Calculated properties

isolated neutral O–Na atom pair, collision: head-on, energy: CM frame, electronic state: lowest found by scalar-relativistic ωB97M-V (remark: not checked against measurements) → distance of closest approach (at 1000 eV) 0.2926 Å, distance of closest approach (at 3000 eV) 0.1641 Å